First-principles data

Compound  Theory  Remark  DC dielectric constant
amorphous SiLaMgOxNy (Si:La:Mg = 57:30:13, O:N = 45:55)  r2SCAN meta-GGA  a learned potential made the glass  15.3
amorphous Sb35Ge7Se58  r2SCAN meta-GGA  a learned potential made the glass  23.9
amorphous Sn50Zn22Mg17Al11 oxide  r2SCAN meta-GGA  a learned potential made the glass  13.0
amorphous Ge₀.₂₄Te₀.₂₆S₀.₅  r2SCAN meta-GGA  a learned potential made the glass  8.95
amorphous Ge₀.₂₅Te₀.₃₇Se₀.₃₈  r2SCAN meta-GGA  a learned potential made the glass  14.2
amorphous Ge₀.₁₅P₀.₁₅Te₀.₃₅Se₀.₃₅  r2SCAN meta-GGA  a learned potential made the glass  14.5
amorphous Zn₀.₅₅Sn₀.₄₅O₁.₄₅  r2SCAN meta-GGA  a learned potential made the glass  14.5
amorphous ZrLaOxNy (Zr:La = 68:32, O:N = 85:15)  r2SCAN meta-GGA  a learned potential made the glass  26.3
amorphous H-C-Si-N (27 at.% C, 24 at.% Si and 11 at.% N, balance H, mass density 2.478 g cm⁻³)  r2SCAN meta-GGA  a learned potential made the glass  7.44
amorphous Zr₀.₅La₀.₃Hf₀.₂O₁.₈₅  r2SCAN meta-GGA  a learned potential made the glass  24.4
amorphous As–Te–Se (50 at.% As, 30 at.% Te and 20 at.% Se)  r2SCAN meta-GGA  a learned potential made the glass  15.6
amorphous SiBOxNy (Si:B = 78:22, O:N = 84:16)  r2SCAN meta-GGA  a learned potential made the glass  4.39
amorphous La74Sc26 oxide  r2SCAN meta-GGA  a learned potential made the glass  25.4
amorphous Ta₀.₅₅Te₀.₄₅O₂.₂₇₅  r2SCAN meta-GGA  a learned potential made the glass  19.5
amorphous Ge27In20Se53  r2SCAN meta-GGA  a learned potential made the glass  21.0
amorphous Si₀.₆₁K₀.₃P₀.₀₉O₁.₅₉₅  r2SCAN meta-GGA  a learned potential made the glass  5.27
amorphous Hf₀.₅₈La₀.₄₂O₁.₇₉  r2SCAN meta-GGA  a learned potential made the glass  22.7
amorphous SiBOxNy (Si:B = 64:36, O:N = 75:25)  r2SCAN meta-GGA  a learned potential made the glass  4.57
amorphous Ti₀.₅₅La₀.₄₅O₁.₇₇₅  r2SCAN meta-GGA  a learned potential made the glass  25.1
amorphous Ge₀.₂₅Te₀.₁₅Se₀.₆  r2SCAN meta-GGA  a learned potential made the glass  10.0
amorphous Zn₀.₆₈W₀.₂Hf₀.₁₂O₁.₅₂  r2SCAN meta-GGA  a learned potential made the glass  14.2
amorphous Si₀.₁Se₀.₁₄S₀.₇₆  r2SCAN meta-GGA  a learned potential made the glass  4.98
amorphous Mg38Si32Al30 oxide  r2SCAN meta-GGA  a learned potential made the glass  7.56
amorphous Ta₀.₅₅Al₀.₁₈Nb₀.₁₆Hf₀.₁₁O₂.₂₆₅  r2SCAN meta-GGA  a learned potential made the glass  15.4